Calculated properties

When the reaction SiI* → I* + Si* on Si-terminated TiSi(210) (axes b < c < a) is calculated with rev-vdW-DF2, the breaking Si-I bond distance at the TS is 3.42 Å, the imaginary frequency of the transition state (magnitude, rigid slab) is 13 cm-1, the net charge on the adsorbate at the saddle point (Bader partitioning) is -0.67 e and the E_ZPE(TS) − E_ZPE(IS) is -0.01 eV. We ran rev-vdW-DF2 on the surface reaction SiBr2I(ads) → SiBr2(ads) + I(ads) on C49-TiSi2(021) with Si termination (lattice parameters a < c < b) (remark: a lower path, on which other bonds change too, may exist; the barrier may be far too high, as the path may not begin at the reactant's lowest pose) and found that its breaking Si-I bond distance at the TS is 3.59 Å, its imaginary frequency of the transition state (magnitude, rigid slab) is 112 cm-1, its net charge on the adsorbate at the saddle point (Bader partitioning) is -0.68 e and its E_ZPE(TS) − E_ZPE(IS) is -0.01 eV. When *SiIN(C(CH3)(NCH3))(CH3) → *SiN(C(CH3)(NCH3))(CH3) + *I on RuSi(110) (CsCl type, Ru/Si-term.) is calculated with rev-vdW-DF2 (remark: the surface itself rearranges), the breaking Si-I bond distance at the TS is 2.91 Å, the imaginary frequency of the transition state (magnitude, rigid slab) is 41 cm-1, the net charge on the adsorbate at the saddle point (Bader partitioning) is -0.07 e and the E_ZPE(TS) − E_ZPE(IS) is -0.01 eV. When I elimination from cyclo[C(CH3)(SiI2)CHCHCHCH]* to give cyclo[C(CH3)(SiI)CHCHCHCH]* + I* on the Si-terminated (011) face of PtSi (b < a < c) is calculated with rev-vdW-DF2 (remark: the saddle has no imaginary mode on a rigid slab), the breaking Si-I bond distance at the TS is 3.96 Å, the net charge on the adsorbate at the saddle point (Bader partitioning) is -0.91 e and the E_ZPE(TS) − E_ZPE(IS) is -0.03 eV. We ran rev-vdW-DF2 on splitting of chemisorbed SiI2OH into adsorbed SiIOH and an iodine adatom on Si-terminated Mo3Si(110) and found that its breaking Si-I bond distance at the TS is 4.04 Å, its imaginary frequency of the transition state (magnitude, rigid slab) is 16 cm-1, its net charge on the adsorbate at the saddle point (Bader partitioning) is -0.41 e and its E_ZPE(TS) − E_ZPE(IS) is 0.00 eV. We ran rev-vdW-DF2 on the reaction SiI2CH2CHCH2* → SiICH2CHCH2* + I* on Ni-terminated δ-Ni2Si(100) (axes b < a < c) and found that its breaking Si-I bond distance at the TS is 3.19 Å, its imaginary frequency of the transition state (magnitude, rigid slab) is 13 cm-1, its net charge on the adsorbate at the saddle point (Bader partitioning) is -0.06 e and its E_ZPE(TS) − E_ZPE(IS) is 0.00 eV. When the elementary step SiI3CH2CHCH2* → SiI2CH2CHCH2* + I* on the Si-terminated (011) surface of IrSi (axes b < a < c) is calculated with rev-vdW-DF2, the breaking Si-I bond distance at the TS is 3.01 Å, the imaginary frequency of the transition state (magnitude, rigid slab) is 43 cm-1, the net charge on the adsorbate at the saddle point (Bader partitioning) is -0.96 e and the E_ZPE(TS) − E_ZPE(IS) is -0.03 eV. We ran rev-vdW-DF2 on the reaction SiI* → I* + Si* on Si-terminated NiSi2(111) (remark: the saddle is mainly another motion than the bond's breaking) and found that its breaking Si-I bond distance at the TS is 2.69 Å, its imaginary frequency of the transition state (magnitude, rigid slab) is 32 cm-1, its net charge on the adsorbate at the saddle point (Bader partitioning) is 0.00 e and its E_ZPE(TS) − E_ZPE(IS) is -0.01 eV. When the reaction SiClI* → SiCl* + I* on Si-terminated tetragonal MoSi2(112) is calculated with rev-vdW-DF2, the breaking Si-I bond distance at the TS is 2.63 Å, the imaginary frequency of the transition state (magnitude, rigid slab) is 13 cm-1, the net charge on the adsorbate at the saddle point (Bader partitioning) is -0.27 e and the E_ZPE(TS) − E_ZPE(IS) is -0.01 eV. We ran rev-vdW-DF2 on splitting of chemisorbed SiClI2 into adsorbed SiClI and an iodine adatom on Si-terminated CoSi2(111) and found that its breaking Si-I bond distance at the TS is 2.70 Å, its imaginary frequency of the transition state (magnitude, rigid slab) is 19 cm-1, its net charge on the adsorbate at the saddle point (Bader partitioning) is -0.09 e and its E_ZPE(TS) − E_ZPE(IS) is -0.01 eV. We ran rev-vdW-DF2 on the splitting of surface-bound SiI into adsorbed iodine and silicon atoms on Mo(110) (remark: the saddle is mainly another motion than the bond's breaking) and found that its breaking Si-I bond distance at the TS is 2.52 Å, its imaginary frequency of the transition state (magnitude, rigid slab) is 30 cm-1, its net charge on the adsorbate at the saddle point (Bader partitioning) is -0.40 e and its E_ZPE(TS) − E_ZPE(IS) is 0.00 eV. We ran rev-vdW-DF2 on SiI3CH3* dissociation to SiI2CH3* + I* at the (111) surface of copper and found that its breaking Si-I bond distance at the TS is 2.72 Å, its imaginary frequency of the transition state (magnitude, rigid slab) is 52 cm-1, its net charge on the adsorbate at the saddle point (Bader partitioning) is -0.14 e and its E_ZPE(TS) − E_ZPE(IS) is -0.03 eV.